HgAlBSnO6 (R3); r²SCAN (remark: doubtful: the cell and its end members may not have kept one structure); formation energy referenced to the R-3 phases of HgB₂SnO₆ and HgAl₂SnO₆: 148.1 meV atom⁻¹
Pb7S2Se2Te3 (C2/m), neutral Li interstitial, 42-atom cell; r²SCAN; largest displacement magnitude among host-lattice atoms: 0.315 Å
MnFe2Ni (P-6m2), (11-20) surface, 3.7 Å film; PBEsol+DMFT (remark: doubtful: the cells may differ in a second way, such as a distortion that only some of them made, so their differences needn't come from the stated change); largest long-lived d-shell local moment in the paramagnetic state: 3.759 μ_B; largest instantaneous d-shell magnetic moment: 3.875 μ_B
PrNi₄Cd (F-43m, #216), In_{Cd}, substituted fraction x = 1/4; BEEF-vdW; density of states N(E) averaged over approximately E_F ± 0.4 eV: 1.355 states/eV per atom; spin polarisation of the electronic states near the Fermi level: 61.40 %; total spin moment per cell: 5.568 μ_B; maximum site-projected spin moment: 1.840 μ_B
WCu₄Al₃, (110) film, ≈8-Å-thick layer; r²SCAN; density of states N(E) averaged over approximately E_F ± 0.2 eV: 0.221 states/eV per atom
Ta₂BP (P6₃/mmc, #194), Vac_{Ta}⁰, supercell size: 32 atoms; GGA-PBEsol; density of states N(E) averaged over approximately E_F ± 0.4 eV: 0.339 states/eV per atom
HfTi₂SiC₄ (11-20) (P3m1, #156), 5.0 Å thick film; r²SCAN; conduction band minimum below the vacuum level: 3.29 eV
ScAg₃Zn₈ (P3m1, #156); HSE (remark: doubtful); formation energy referenced to the P63/mmc phases of ScZn₂ and AgZn₂: -10.84 meV atom⁻¹
NdSeF (P4/nmm), (100) surface, 4.0 Å film; GGA-PBEsol; conduction band minimum below the vacuum level: 5.15 eV
cotunnite-type manganese(II) fluoride (010) (Pnma, #62), 10.5 Å thick film; HSE (remark: not the ground state); net magnetic moment μ: 1.67 μB per atom
yttrium tetraboride (YB₄) (P4/mbm, #127), Ta_{Y}, substituted fraction x = 1/8; r²SCAN; unit-cell parameter a: 7.059 Å; c-axis length: 4.000 Å; average bond length at the dopant site (18 nearest neighbors): 2.809 Å; per-atom volume change ΔV/V_0: -1.681 %
Al₆AsSb₅ (Pmm2, #25), Mg_{Al} (site 2 of 4), substituted fraction x = 1/24; HSE; computed maximum gap around the Fermi energy: 1.276 eV; computed energy separation between the highest filled and lowest empty states: 0.000 eV
Y₂Co₃Ge (10-10) (P6₃/mmc, #194), 13.4 Å thick film; GGA-PBEsol; density of states N(E) averaged over approximately E_F ± 0.2 eV: 1.196 states/eV per atom; spin polarisation of the electronic states near the Fermi level: -12.75 %; maximum site-projected spin moment: 0.984 μ_B
Cs2TaF2Br4 (C2/m), (110) surface, 12.2 Å film; r²SCAN; density of states N(E) averaged over approximately E_F ± 0.2 eV: 0.550 states/eV per atom
CuSe2Br (P21/c), As substituting for Se (site 1 of 2), 1 in 16; r2SCAN+D3(BJ); unit-cell parameter a: 7.883 Å; lattice constant b: 4.758 Å; c-axis length: 11.85 Å; average bond length at the dopant site (3 nearest neighbors): 2.397 Å; per-atom volume change ΔV/V_0: -0.900 %
AgAlSiTe₄ (I-4, #82), Te_{Ag}⁰, supercell size: 35 atoms; r²SCAN; total spin moment per cell: 1 μ_B; maximum site-projected spin moment: 0.347 μ_B